Crystal; Space group; Case; Method; Remark; Result; experimental value
NbMoC2; P-6; -; LDA; doubtful: it includes the strain energy of another functional's geometry; relative energy vs. P-62m ordering -4.264 meV/atom; -
AuIn2SnBi; P3m1; -; BLYP; -; formation energy 0.0 eV per atom; -
CsTmO2; R-3m; -; MACE-MPA-0 (machine-learned potential); without LO-TO splitting; highest Γ-point phonon frequency 444 cm⁻¹; -
SrPb2As2; P-3m1; -; LDA; -; formation energy -0.4 eV per atom; -
ordered Zn0.5Cd0.5Te; P-4m2; +3% [110] uniaxial strain; LDA; -; harmonic average of the effective mass of holes over crystal directions 0.134 mₑ; -
Na5AgAs2S8; Pm; +1.5% [010] uniaxial strain; M06-2X; -; calculated band gap Eg 5.2 eV; -
Ge7C; P-43m; -; PBEsol; -; volume 20 Å^3/atom; -
Mg2CdHgTe4; I-4; -1.5% biaxial strain in the (001) plane; WC; -; calculated band gap Eg 1.2 eV; -
ordered Cs0.5Na1.5S; P-4m2; -; PBEsol; without LO-TO splitting; highest Γ-point phonon frequency 206 cm⁻¹; -
Co6N; P-31m; opposite spins on successive (0001) layers; PBEsol; -; net magnetic moment μ 0.0 μ_B/atom; -
YCoGa5; P4/mmm; biaxially strained by +2.25% in the (001) plane; r2SCAN+rVV10; -; density of states within about 0.2 eV of the Fermi energy 0.266 states/eV per atom; -
ReWCr10; P-1; +3% biaxial strain in the (001) plane, other dimensions held; BEEF-vdW; -; density of states within about 0.4 eV of the Fermi energy 0.983 states/eV per atom; -
MgCd2SnO4; Imm2; at 15 GPa; r2SCAN; -; "lattice parameter a 5.523 Å; b-axis lattice constant 5.652 Å; unit-cell parameter c 6.398 Å; ρ 7.181 g/cc; mean NN distance 2.066 Å; shortest Mg–X distance (X in the first shell) 1.983 Å"; -
InAlAsSb; P4/mmm; -; LDA; -; "density of states within about 0.2 eV of the Fermi energy 0.521 states/eV per atom; average vF 7.558 10⁵ m/s"; -
MgHg4SeTe4; Imm2; -; PBEsol; -; lowest ω_opt(Γ) (< 0 if imaginary) 19.19 cm⁻¹; -
HfTi2Pd4Sb4; Ama2; -; r2SCAN; doubtful; harmonic average of the effective mass of holes over crystal directions 0.577 mₑ; -
Cu2ZnGeS4; Ama2; -3% (001) biaxial strain, out-of-plane dimension fixed; PBEsol; -; "strong-absorption edge at α = 10 × 10⁴ cm⁻¹ 1.510 eV; reflectivity R(λ = 589 nm) 29.44 %; RI at 589 nm 3.204; extinction coefficient at 589 nm 0.700; RI at 193 nm 2.451; extinction coefficient at 193 nm 2.091"; unstrained Cu2ZnGeS4 (phase not stated): refractive index 2.65 (at 886 nm, at photon energy 1.4 eV)
Sc6InGaAl4N12; Cm; -; r2SCAN; -; formation energy -1.5 eV per atom; -
TiCu4; I4/m; -; PBEsol; -; density of states within about 0.2 eV of the Fermi energy 0.514 states/eV per atom; -
CaInPb; P63/mmc; external pressure of 2 GPa; PBEsol; -; density of states within about 0.2 eV of the Fermi energy 0.427 states/eV per atom; -
C4N4O4Sn; P21/c; -; rVV10; -; volume 15 Å^3/atom; -
Ge2SeTe; -; sheet, +3% uniaxial strain along a shortest lattice vector, other dimensions held; HSE06; -; calculated band gap Eg 1.0 eV; -
HfFe4Cu; F-43m; -; PBEsol; -; "elastic stiffness constant C44 112.3 GPa; maximum site-projected spin moment 1.593 Bohr magnetons; Poisson's ratio (Voigt–Reuss–Hill average) 0.276; aggregate compressional wave velocity VP 5.530 km/s; isotropic aggregate VS 3.077 km/s; Debye temperature from elastic wave velocities 441.4 K"; -
FeSbO4; C2; -; PBEsol+DMFT; -; "largest persistent d-electron local moment in the paramagnet 4.631 Bohr magnetons; largest instantaneous d-shell magnetic moment 4.667 Bohr magnetons"; -
MnZn3Te4; R3m; parallel magnetic moments; PBEsol; -; volume 28 Å^3/atom; -
Ni3AgCuGa3; Pmm2; biaxially strained by -0.75% in the (100) plane; SG4; -; density of states within about 0.2 eV of the Fermi energy 0.488 states/eV per atom; -
MgZr3As; Pm-3m; -; PBEsol; -; "Poisson's ratio (Voigt–Reuss–Hill average) 0.307; aggregate compressional wave velocity VP 5.429 km/s; isotropic aggregate VS 2.867 km/s; Debye temperature from elastic wave velocities 326.9 K"; -
Ca2NiCd3Ga4; P-4m2; -; rVV10; doubtful; density of states within about 0.2 eV of the Fermi energy 0.459 states/eV per atom; -
Au3Cu4Si; P4/mmm; -; rSCAN; doubtful: it includes the strain energy of another functional's geometry; formation energy 0.0 eV per atom; -
Ca2MnSbO6; C2/m; -; r2SCAN; not the ground state; "harmonic average of the effective mass of holes over crystal directions 1.419 mₑ; maximum site-projected spin moment 3.434 Bohr magnetons"; -
LaTaN2O; P3221; -; HLE17; -; average electron effective mass 0.88 mₑ; -
SrZnBiF; P4/nmm; -; rev-vdW-DF2; doubtful: it includes the strain energy of another functional's geometry; formation energy -1.7 eV per atom; -